Calculated properties

Crystal & Case & Functional & Result \\
\hline
aqueous [Sn(SO4)2]²⁻ & distorted pyramidal, with the ion at the apex, singlet, ligand bound by 4 sulfuryl O; ligand, in any protonation state: sulfate & ωB97M-V/SMD//B3LYP-D4 with no outer waters & ε$_{HOMO}$ -9.817 eV; lowest virtual orbital energy ε$_{L}$ (possibly a diffuse state) 0.685 eV; implicit solvation energy -814.7 kJ mol⁻¹; electric dipole moment μ (centre-of-mass origin) 14.97 D \\
aqueous [Ru(NO$_{3}$)$_{2}$(OH)(H$_{2}$O)$_{3}$] complex & octahedral, doublet, ligand bound by 2 O; ligand, in any protonation state: nitrate & ωB97M-V/SMD//B3LYP-D4 with no outer waters & ε$_{HOMO}$ -9.457 eV; lowest virtual orbital energy ε$_{L}$ (possibly a diffuse state) -0.913 eV; implicit solvation energy -151.4 kJ mol⁻¹; dipole moment μ 14.77 D \\
aqueous [WO2F4]³⁻ & distorted octahedral, doublet & ωB97M-V/SMD//B3LYP-D4 with no outer waters & ε$_{HOMO}$ -5.626 eV; lowest virtual orbital energy ε$_{L}$ (possibly a diffuse state) 1.236 eV; implicit solvation energy -1920.0 kJ mol⁻¹; electric dipole moment μ (centre-of-mass origin) 0.42 D \\
aqueous [Rh(NH3)(H2O)5]³⁺ & octahedral, singlet & ωB97M-V/SMD//B3LYP-D4 with no outer waters & ε$_{HOMO}$ -11.783 eV; lowest virtual orbital energy ε$_{L}$ (possibly a diffuse state) -0.661 eV; implicit solvation energy -1978.5 kJ mol⁻¹; electric dipole moment μ (centre-of-mass origin) 1.37 D \\
[Ti(C$_{2}$H$_{6}$O$_{7}$P$_{2}$)(H$_{2}$O)$_{4}$]⁺ in aqueous solution & octahedral, doublet, ligand bound by 2 phosphoryl O, protonated at alcohol O and phosphoryl O ×2; ligand, in any protonation state: 1-hydroxyethane-1,1-diphosphonate & ωB97M-V/SMD//B3LYP-D4 with no outer waters & ε$_{HOMO}$ -8.886 eV; lowest virtual orbital energy ε$_{L}$ (possibly a diffuse state) 0.368 eV; implicit solvation energy -496.3 kJ mol⁻¹; electric dipole moment μ (centre-of-mass origin) 27.59 D \\
[Bi(C$_{2}$H$_{3}$O$_{2}$)$_{2}$(H$_{2}$O)$_{5}$]⁺ in aqueous solution & distorted dodecahedral, singlet, ligand bound by 3 carboxyl O; ligand, in any protonation state: acetate & ωB97M-V/SMD//B3LYP-D4 with no outer waters & ε$_{HOMO}$ -10.120 eV; lowest virtual orbital energy ε$_{L}$ (possibly a diffuse state) 0.472 eV; implicit solvation energy -364.1 kJ mol⁻¹; electric dipole moment μ (centre-of-mass origin) 14.14 D \\
aqueous [CrO$_{2}$(C$_{2}$O$_{4}$)(H$_{2}$O)] complex & distorted trigonal bipyramidal, singlet, ligand bound by 2 carboxyl O; ligand, in any protonation state: oxalate & ωB97M-V/SMD//B3LYP-D4 with no outer waters & ε$_{HOMO}$ -10.669 eV; lowest virtual orbital energy ε$_{L}$ (possibly a diffuse state) -2.542 eV; implicit solvation energy -107.6 kJ mol⁻¹; dipole moment μ 13.35 D \\
Ti(C$_{2}$H$_{3}$O$_{3}$)(OH)(H$_{2}$O)$_{4}$²⁺ (aq) & octahedral, singlet, ligand bound by 1 alcohol O, protonated at carboxyl O; ligand, in any protonation state: glycolate & ωB97M-V/SMD//B3LYP-D4 with no outer waters & ε$_{HOMO}$ -11.288 eV; lowest virtual orbital energy ε$_{L}$ (possibly a diffuse state) -0.496 eV; implicit solvation energy -937.7 kJ mol⁻¹; electric dipole moment μ (centre-of-mass origin) 15.90 D \\
aqueous [Pt(NH$_{3}$)(OH)$_{4}$(H$_{2}$O)] complex & octahedral, singlet & ωB97M-V/SMD//B3LYP-D4 with no outer waters & ε$_{HOMO}$ -9.859 eV; lowest virtual orbital energy ε$_{L}$ (possibly a diffuse state) 0.469 eV; implicit solvation energy -154.8 kJ mol⁻¹; dipole moment μ 8.32 D \\
aqueous [NbO(C$_{2}$HO$_{4}$)(C$_{2}$O$_{4}$)(H$_{2}$O)$_{2}$] complex & distorted pentagonal bipyramidal, singlet, ligand bound by 4 carboxyl O, protonated at carboxyl O; ligand, in any protonation state: oxalate & ωB97M-V/SMD//B3LYP-D4 with no outer waters & ε$_{HOMO}$ -10.376 eV; lowest virtual orbital energy ε$_{L}$ (possibly a diffuse state) -0.189 eV; implicit solvation energy -226.1 kJ mol⁻¹; dipole moment μ 21.35 D \\
[WCl(OH)$_{5}$]²⁻ dissolved in water & octahedral, triplet & ωB97M-V/SMD//B3LYP-D4 with no outer waters & ε$_{HOMO}$ -6.491 eV; lowest virtual orbital energy ε$_{L}$ (possibly a diffuse state) 0.817 eV; implicit solvation energy -881.9 kJ mol⁻¹; electric dipole moment μ (centre-of-mass origin) 6.12 D \\
aqueous [Fe(C$_{2}$H$_{4}$NO$_{2}$)$_{2}$(H$_{2}$O)$_{2}$] complex & octahedral, quintet, ligand bound by 2 amine N and 2 carboxyl O; ligand, in any protonation state: glycinate & ωB97M-V/SMD//B3LYP-D4 with no outer waters & ε$_{HOMO}$ -8.101 eV; lowest virtual orbital energy ε$_{L}$ (possibly a diffuse state) 0.645 eV; implicit solvation energy -263.3 kJ mol⁻¹; dipole moment μ 20.44 D \\
[Ce(C$_{6}$H$_{4}$O$_{2}$)$_{2}$(OH)(H$_{2}$O)]²⁻ dissolved in water & roughly trigonal prismatic, doublet, ligand bound by 4 phenolic O; ligand, in any protonation state: catecholate & ωB97M-V/SMD//B3LYP-D4 with no outer waters & ε$_{HOMO}$ -6.878 eV; lowest virtual orbital energy ε$_{L}$ (possibly a diffuse state) 0.678 eV; implicit solvation energy -717.5 kJ mol⁻¹; electric dipole moment μ (centre-of-mass origin) 4.55 D \\
[La(SO$_{4}$)$_{2}$(H$_{2}$O)$_{7}$]- (solvent: water) & capped square antiprismatic, singlet, ligand bound by 2 sulfuryl O; ligand, in any protonation state: sulfate & ωB97M-V/SMD//B3LYP-D4 with no outer waters & ε$_{HOMO}$ -9.749 eV; lowest virtual orbital energy ε$_{L}$ (possibly a diffuse state) 0.426 eV; implicit solvation energy -625.1 kJ mol⁻¹; electric dipole moment μ (centre-of-mass origin) 33.04 D \\